Simulation summary

CaRu2GeAs [I4mm] ((100) biaxial strain, ε∥ = +1%, ε⊥ = 0) was studied in hybrid DFT (HSE06), where its density of states within about 0.2 eV of the Fermi energy equals 0.381 states/eV per atom, its strain energy per atom equals 2.885 meV per atom and its average in-plane stress (tensile positive) equals 2.555 GPa. Within DFT (PBEsol), Ba2Nb2O7 [C2/m] (+3% [010] uniaxial strain) is found to have a strain energy per atom of 1.249 meV per atom and a uniaxial normal stress (compression negative) of 0.708 GPa. Sn2PbSi [C2] was studied in rev-vdW-DF2, where its atomic volume equals 33.0 A^3/atom. Within DFT (PBEsol), ZrAuIn2 [P4/mmm] is found to have a density of states within about 0.2 eV of the Fermi energy of 0.407 states/eV per atom, a Fermi-surface average of vF of 5.845 10⁵ m/s, a Hill shear modulus of 49.62 GPa, a polycrystalline Young's modulus (Hill) of 129.7 GPa, an elastic stiffness coefficient c11 of 163.4 GPa and an elastic stiffness coefficient c12 of 90.02 GPa. PtAlSn [F-43m] was studied in DFT (r2SCAN), where its ΔEf equals -0.71 eV/atom. Ti2Zr2GeSi [P4mm] was studied in MACE-MPA-0 (machine-learned potential) (remark: without LO-TO splitting), where its highest Γ-point phonon frequency equals 341 cm-1. Ba4SeS2Te [Pmmm] (+1.5% [001] uniaxial strain) was studied in hybrid DFT (HSE06), where its calculated direct gap Eg,dir equals 2.636 eV. CdZn7Se2Te6 [Pmm2] (+1.6% biaxial strain in the (010) plane) was studied in hybrid DFT (HSE06), where its calculated direct gap Eg,dir equals 1.756 eV. Within r²SCAN+rVV10, YCu3AgZn2 [Fmm2] is found to have an atomic volume of 15.1 A^3/atom. Within DFT (PBEsol), ScAlSe2O6F2 [Pm] (remark: without LO-TO splitting) is found to have a highest Γ-point phonon frequency of 884 cm-1. Within DFT (PBEsol), PbCd3Se2Te2 [Amm2] (remark: doubtful) is found to have a mean clamped-ion dielectric constant of 10.24, a mean κ_lat (T = 300 K) of 0.984 W/m·K, a direction-averaged lattice contribution to the thermal conductivity at 300 K with every element isotopically pure of 0.987 W/m·K and a mean long-wavelength refractive index of 3.201. AuIn2Pd2Sb [R-3m] was studied in optB88-vdW (remark: doubtful: it includes the strain energy of another functional's geometry), where its ΔEf equals -0.21 eV/atom. ScIn2Ga2N5 [Imm2] was studied in B1WC, where its calculated energy band gap equals 1.79 eV. Pb2ScNbO6 [P4/mmm] was studied in r²SCAN+rVV10 (remark: doubtful), where its average electron effective mass equals 0.47 mₑ. InMnVBr6 [P312] was studied in DFT (r2SCAN), where its density of states within about 0.2 eV of the Fermi energy equals 0.393 states/eV per atom, its spin polarisation of the electronic states near the Fermi level equals 84.10 %, its Hill shear modulus equals 11.48 GPa, its polycrystalline Young's modulus (Hill) equals 29.12 GPa, its elastic stiffness coefficient c11 equals 48.84 GPa and its elastic stiffness coefficient c12 equals 20.49 GPa. Within hybrid DFT (HSE06), V3Nb5 [P4/mmm] is found to have a density of states within about 0.2 eV of the Fermi energy of 1.315 states/eV per atom. Within r²SCAN+SOC, RhRu3 [P63/mmc] is found to have an atomic volume of 13.5 A^3/atom. Sn4Ge2SeS5 [Cm] was studied in hybrid DFT (HSE06) (remark: doubtful: it includes the strain energy of another functional's geometry), where its alloy formation enthalpy from the P3m1 parent compounds Sn2GeSe3 and Sn2GeS3 equals 1.956 meV per atom. Mo2SSeTe2 [P3m1] was studied in rVV10, where its atomic volume equals 23.0 A^3/atom. LaLuY2O6 [Pm] (+1% uniaxial deformation along [100], cell otherwise fixed) was studied in DFT (r2SCAN), where its mean NN distance equals 2.263 Å, its distance from yttrium to the closest atom in its first coordination shell equals 2.175 Å and its maximum first-shell bond length around yttrium equals 2.563 Å. Within PET-MAD-S 1.6 (machine-learned potential), NbSiSb [P4/nmm] (remark: without LO-TO splitting) is found to have a highest Γ-point phonon frequency of 341 cm-1. Within hybrid DFT (HSE06), NiSnO2 [P63/mmc] (remark: not the ground state) is found to have a total magnetic moment per atom of 0.50 Bohr magnetons per atom. Within DFT (PBEsol), PtAg2Zn3 [P4/mmm] is found to have a K0 of 134 GPa. Ta3Ga3B [Imm2] was studied in DFT (r2SCAN), where its ΔEf equals -0.12 eV/atom.